- KSr₁₅Ir₈Ta₈O₄₈ (P1, No. 1): r2SCAN volume 12.6 Å³ per atom
- Y3OsO7 (Cmcm): r2SCAN volume 13.0 Å³ per atom
- LaPaO₄ (R3̄m, No. 166): PBEsol bulk modulus 190 GPa
- YZr₂N (P3̄m1, No. 164): r2SCAN shear modulus 44 GPa, Young's modulus 115 GPa
- pyrochlore Lu₂Sn₂O₇: r2SCAN+U density 8.50 g/cm³, energy above competing phases -18 meV/atom
- Fe₄GaSb (P6̄2m, No. 189): r2SCAN density 6.99 g/cm³, energy above competing phases 162 meV/atom, cohesive energy 3.93 eV/atom, states at Fermi level 0.50 per eV per atom
- Mg2Ni21B6 (Fm-3m): r2SCAN density 7.90 g/cm³, energy above competing phases -9 meV/atom, cohesive energy 5.04 eV/atom, states at Fermi level 0.58 per eV per atom
- chalcopyrite-ordered Ga₂SbAs, (110) face: learned potential, on a structure that it relaxed and DFT didn't adsorption energy of O by a learned potential, on a structure that it relaxed and DFT didn't 0.71 eV, adsorption energy of S by a learned potential, on a structure that it relaxed and DFT didn't -0.41 eV, adsorption energy of O less that of S by a learned potential, on a structure that it relaxed and DFT didn't 1.12 eV
- Ir₂SbAsS₂ (R3, No. 146): r2SCAN+rVV10 volume 17.4 Å³ per atom
- Fe₇Ni₁₆B₆ (F4̄3m, No. 216): r2SCAN energy above competing phases 63 meV/atom, states at Fermi level 0.74 per eV per atom
- Rb₄PbSnGe₂ (I4̄, No. 82): r2SCAN+rVV10 formation energy -0.32 eV per atom
- CaBAsO₅ (P2₁/c, No. 14): r2SCAN bulk modulus 98 GPa
- Zn₃B₄O₉ (Cmm2, No. 35): HSE06 magnetic moment 0.00 μB per atom
- BaSc₃Ru₂Ge (P4/nmm, No. 129): r2SCAN surface energy of the lowest termination of the easiest face 0.24 J/m², work function of the lowest termination of the easiest face 1.76 eV
- CaCrB4 (Cmmm): r2SCAN largest atomic moment 2.06 μB, magnetisation 0.00 T, lead of parallel spins over the best other order -262 meV per magnetic atom
- Hg2InGa (I-42d): r2SCAN+rVV10 volume 23.5 Å³ per atom